{"formula": "matlockite-type SrIF", "xc": "HSE06", "calculated band gap [eV]": 5.53}